DFT results

HgZn2S3 (space group P3m1), -1% biaxial strain in the (0001) plane by r²SCAN => atomic volume 21 Å3/atom
Ge5Si2C3 (space group #8), at 12 GPa by r²SCAN => atomic volume 13 Å3/atom
SnGe6Pb (space group #156) by SevenNet-0 (machine-learned potential) => atomic volume 28 Å3/atom
MoVS3Te (space group P3m1), +1.2% biaxial strain in the (0001) plane by PBE+D3(BJ) => atomic volume 19 Å3/atom